Hf7PtBa8O24 (P-3m1)
functional: r2SCAN+rVV10
net magnetic moment μ: 0.00 Bohr magnetons per atom

infinite-layer CuCaO2
functional: r2SCAN+U
net magnetic moment μ: 0.00 Bohr magnetons per atom

WScC2 (I41/amd)
functional: PBEsol
net magnetic moment μ: 0.00 Bohr magnetons per atom

BiSb3SiTe3 (C2/m)
functional: r2SCAN+rVV10
net magnetic moment μ: 0.00 Bohr magnetons per atom